Simulation summary

Formula	Symmetry	System	Functional	Remark	Result	experiment
calcium dichloride (CaCl$_{2}$)	Fm$\bar{3}$m, no. 225	neutral missing Cl atom, supercell of 24 atoms, under chlorine-rich conditions	BLYP	doubtful: it includes the strain energy of another functional's geometry	defect formation energy 4.16 eV	-
hafnium dioxide (HfO$_{2}$)	P4$_{2}$/nmc, no. 137	(100)-oriented surface, t$_{film}$ = 3.6 Å	LDA	-	electron affinity 2.65 eV	HfO2 (phase not stated): electron affinity 2.7 eV